PBEsol on r²SCAN+rVV10 geometries run on periodic anatase TiO2/HfO2 (100) heterostructure, 3:1 layering, zero stress, P21/m symmetry, ideal-anatase axes (remark: not checked against measurements) finished: mean Born effective charge of Ti along a = 6.35 e, mean Born effective charge of Ti along b = 6.28 e, mean Born effective charge of Ti along c = 5.49 e, mean Born effective charge of Hf along a = 5.99 e, mean Born effective charge of Hf along b = 5.35 e, mean Born effective charge of Hf along c = 5.37 e
PBEsol on r²SCAN+rVV10 geometries run on (Bi, F) co-doped anatase TiO2 (1 Bi_Ti + 1 F_O in 16 f.u.), most stable of the configurations tested, unstressed, P1 space group, axes in the ideal anatase setting with a ≤ b (remark: not checked against measurements; functionals give different space groups) finished: mean Born effective charge of Ti along a = 6.30 e, mean Born effective charge of Ti along b = 6.44 e, mean Born effective charge of Ti along c = 5.63 e, mean Born effective charge of Bi along a = 4.22 e, mean Born effective charge of Bi along b = 5.41 e, mean Born effective charge of Bi along c = 5.05 e
PBEsol on r²SCAN+rVV10 geometries run on rutile TiO2 with 1 Sc for Ti and 1 V for Ti in 16 formula units, lowest arrangement found, stress-free, space group Cm, the ideal rutile cell's axes a ≤ b (remark: not checked against measurements) finished: mean Born effective charge of Ti along a = 6.15 e, mean Born effective charge of Ti along b = 6.15 e, mean Born effective charge of Ti along c = 7.46 e, mean Born effective charge of V along a = 6.35 e, mean Born effective charge of V along b = 6.35 e, mean Born effective charge of V along c = 6.68 e
PBEsol on r²SCAN+rVV10 geometries run on perovskite SrTiO3 with 4 Sr replaced by Ba in a supercell of 8 formula units, one quasi-random cell, (110) film clamped to the lattice of SrRuO3, space group Ama2, pseudocubic axes a ≤ b (remark: not checked against measurements; functionals give different space groups; for one orientation of the dopants) finished: mean Born effective charge of Ti along a = 6.65 e, mean Born effective charge of Ti along b = 6.65 e, mean Born effective charge of Ti along c = 7.16 e, mean Born effective charge of O along a = -3.11 e, mean Born effective charge of O along b = -3.11 e, mean Born effective charge of O along c = -3.27 e
PBEsol on r²SCAN+rVV10 geometries run on a (110) superlattice of perovskite SrTiO3 and CaTiO3, 2 and 2 cation planes in turn, stress-free, space group P-1, pseudocubic axes a ≤ b (remark: not checked against measurements) finished: mean Born effective charge of Ti along a = 7.08 e, mean Born effective charge of Ti along b = 7.06 e, mean Born effective charge of Ti along c = 6.92 e, mean Born effective charge of O along a = -3.18 e, mean Born effective charge of O along b = -3.19 e, mean Born effective charge of O along c = -3.15 e
PBEsol on r²SCAN+rVV10 geometries run on anatase polymorph of TiO2 with 1 In and 1 V incorporated substitutionally at Ti sites for every 16 formula units, most stable of the configurations tested, unstressed, P1 space group, axes in the ideal anatase setting with a ≤ b (remark: not checked against measurements) finished: mean Born effective charge of Ti along a = 6.40 e, mean Born effective charge of Ti along b = 6.27 e, mean Born effective charge of Ti along c = 5.60 e, mean Born effective charge of V along a = 6.81 e, mean Born effective charge of V along b = 6.02 e, mean Born effective charge of V along c = 6.08 e